Computed values

RPBE on r2SCAN geometries gives Hf on Ru's site at the I1 stacking fault on (0001) in Ru (P63/mmc) (remark: not checked against measurements) an E$_{seg}$ at the site nearest the fault plane, negative for binding of -0.362 eV.
PBEsol on r2SCAN geometries predicts that Fe solute atom at an Ag lattice site, coherent TB on (111), in Ag (Fm$\bar{3}$m, No. 225) (remark: not checked against measurements) has an E$_{seg}$ at the site nearest the fault plane, negative for binding of 0.047 eV and a segregation energy at the lowest-energy site near the fault (negative = bound) of 0.009 eV.
PBEsol on r2SCAN geometries gives Ge_N at the (11$\bar{2}$0) prismatic stacking fault in AlN (P6$_3$mc, No. 186) (with a shift of 1/2[1-101], charge -1) (remark: not checked against measurements) an E$_{seg}$ at the site nearest the fault plane, negative for binding of -1.268 eV.
HSE06 on r2SCAN geometries (VASP) predicts that Mg solute atom at an B lattice site, coherent TB on (111), in BP (F$\bar{4}$3m, No. 216) (a rotation twin, charge -1) (remark: not checked against measurements; uncertain by about 0.005 eV from the potential step across the fault) has a dopant segregation energy at the site closest to the fault plane, taken from the side of the polar fault with the lower dopant energy, negative values meaning segregation is favored of -0.090 eV and a dopant segregation energy at the most favorable site near the fault, taken from the side of the polar fault with the lower dopant energy, negative values meaning segregation is favored of -0.191 eV.
PBEsol on r2SCAN geometries gives Cr on Al's site at the coherent twin boundary on (111) in Al3Sc (Pm-3m) (remark: not checked against measurements) an E$_{seg}$ at the site nearest the fault plane, negative for binding of -0.100 eV.
RPBE on rescaled rev-vdW-DF2 geometries gives one boron atom incorporated on the cobalt sublattice of CoAl at 0.2 Å below the Al/Co-terminated (110) face (remark: the same calculation in rev-vdW-DF2 missed its lab check on pure metals; reference state: run without spin, though it may be magnetic) a segregation energy relative to the equivalent site 4.1 Å below the surface (negative if this site is favored) of -1.29 eV.
PBEsol on r2SCAN geometries gives arsenic on the copper sublattice at the γ$_{us}$ configuration for (110) slip by 1/2[1$\bar{1}$0] in Cu (Fm$\bar{3}$m, No. 225) (remark: not checked against measurements) an E$_{seg}$ at the site nearest the fault plane, negative for binding of -0.398 eV.
r2SCAN+rVV10 on rescaled rev-vdW-DF2 geometries predicts that one phosphorus atom incorporated substitutionally on the titanium sublattice 4.2 Å beneath the C49-TiSi$_2$(021) surface terminated by silicon (axes a < c < b, P relaxes off the site) (remark: the same calculation in rev-vdW-DF2 missed its lab check on pure metals; the real surface would probably be partly covered by its own adatoms; reference state: metastable, as a structure with a displaced host atom lies over 1 eV lower) has a segregation energy relative to the equivalent site 4.5 Å below the surface (negative if this site is favored) of -0.51 eV.
PBEsol on rescaled r2SCAN geometries (VASP) gives titanium replacing aluminum at the intrinsic stacking fault on the (111) plane in Al (Fm$\bar{3}$m, No. 225) (remark: not checked against measurements; the reference site may not be converged) an E$_{seg}$ at the site nearest the fault plane, negative for binding of -0.052 eV.
BEEF-vdW on rescaled rev-vdW-DF2 geometries gives the I_Si defect in the topmost plane of the Si-terminated (011) surface of IrSi (axes b < a < c) (remark: the same calculation in rev-vdW-DF2 missed its lab check on pure metals; reference state: a whole plane shifted sideways, so it may depend on the slab's size) a segregation energy relative to the equivalent site 4.5 Å below the surface (negative if this site is favored) of -3.45 eV.
r²SCAN gives S on Pt's site at the coherent twin boundary on (111) in Pt (Fm-3m) (remark: not checked against measurements; a lower structure may be missing) an E$_{seg}$ at the site nearest the fault plane, negative for binding of -0.153 eV.
PBEsol on r2SCAN geometries predicts that Hf_Si at the (110) APB in CSi (F$\bar{4}$3m, No. 216) (after sliding sideways from the ideal structure, charge 0) (remark: not checked against measurements; the reference site may not be converged) has an E$_{seg}$ at the site nearest the fault plane, negative for binding of 0.536 eV and a segregation energy at the lowest-energy site near the fault (negative = bound) of -0.495 eV.
r²SCAN gives In on Rh's site at the top of the slip by 1/6[11-2] on (111) in Rh (Fm-3m) (remark: not checked against measurements) an E$_{seg}$ at the site nearest the fault plane, negative for binding of -0.181 eV and a Δγ per 1% of sites (dilute random solution estimate) of -9.6 mJ/m².
r2SCAN (VASP) gives Sn solute atom at an Ga lattice site, coherent TB on (111), in GaP (F$\bar{4}$3m, No. 216) (a rotation twin, charge +1) (remark: not checked against measurements; uncertain by about 0.005 eV from the potential step across the fault) a dopant segregation energy at the site closest to the fault plane, taken from the side of the polar fault with the lower dopant energy, negative values meaning segregation is favored of -0.025 eV.
r²SCAN gives rhenium on the tantalum sublattice at the γ$_{us}$ configuration for (110) slip by 1/2[1$\bar{1}$1] in Ta (Im$\bar{3}$m, No. 229) (remark: not checked against measurements) an E$_{seg}$ at the site nearest the fault plane, negative for binding of 0.349 eV, a segregation energy at the lowest-energy site near the fault (negative = bound) of 0.006 eV and a Δγ per 1% of sites (dilute random solution estimate) of 19.1 mJ/m².
HSE06 on r2SCAN geometries (VASP) gives Al_Si at the (111) extrinsic stacking fault in Si (Fd$\bar{3}$m, No. 227) (charge 0, with its carrier, as in a heavily doped crystal) (remark: not checked against measurements; the cell has little or no gap) an E$_{seg}$ at the site nearest the fault plane, negative for binding of -0.088 eV and a segregation energy at the lowest-energy site near the fault (negative = bound) of -0.093 eV.
PBEsol on rescaled r2SCAN geometries (VASP) gives scandium replacing indium at the intrinsic stacking fault on the (111) plane in InP (F$\bar{4}$3m, No. 216) (charge 0) (remark: not checked against measurements) an E$_{seg}$ at the site nearest the fault plane, negative for binding of -0.059 eV.
PBEsol on r2SCAN geometries gives Sb solute atom at an As lattice site, coherent TB on (111), in AsIn (F$\bar{4}$3m, No. 216) (a rotation twin, charge 0) (remark: not checked against measurements) an E$_{seg}$ at the site nearest the fault plane, negative for binding of -0.005 eV.
PBEsol on r2SCAN geometries predicts that Li_Zn at the (11$\bar{2}$0) prismatic stacking fault in OZn (P6$_3$mc, No. 186) (with a shift of 1/2[1-101], charge -1) (remark: not checked against measurements) has an E$_{seg}$ at the site nearest the fault plane, negative for binding of -0.029 eV.
RPBE on rescaled rev-vdW-DF2 geometries gives Ge in place of one Al atom in the top plane of the Al-terminated NiAl(100) surface (remark: the same calculation in rev-vdW-DF2 missed its lab check on pure metals) a segregation energy relative to the equivalent site 5.7 Å below the surface (negative if this site is favored) of -1.05 eV.
r²SCAN predicts that zirconium on the tungsten sublattice at the γ$_{us}$ configuration for (110) slip by 1/2[1$\bar{1}$1] in W (Im$\bar{3}$m, No. 229) (remark: not checked against measurements) has an E$_{seg}$ at the site nearest the fault plane, negative for binding of -0.362 eV and a Δγ per 1% of sites (dilute random solution estimate) of -9.9 mJ/m².
PBEsol on r2SCAN geometries predicts that Al on Zn's site at the intrinsic stacking fault on (111) in ZnTe (F-43m) (charge +1) (remark: not checked against measurements) has a dopant segregation energy at the site closest to the fault plane, taken from the side of the polar fault with the lower dopant energy, negative values meaning segregation is favored of -0.004 eV.
r²SCAN predicts that niobium replacing iridium at the intrinsic stacking fault on the (111) plane in Ir (Fm$\bar{3}$m, No. 225) (remark: not checked against measurements) has an E$_{seg}$ at the site nearest the fault plane, negative for binding of -0.348 eV.
rev-vdW-DF2 predicts that the Cl_Ni substitutional defect in the first atomic layer of the Ni-terminated δ-Ni$_2$Si(100) surface (axes b < a < c, Cl relaxes off the site) (remark: this method missed its lab check on pure metals; metastable, as the impurity lies lower away from the site; reference state: metastable, as a structure with a displaced host atom lies lower) has a segregation energy relative to the equivalent site 4.4 Å below the surface (negative if this site is favored) of -5.36 eV.